DFT results

monoclinic BaMg2N2 (P2/m) / PET-OMAD-S (machine-learned potential) / atomic volume: 18.0 Å^3/atom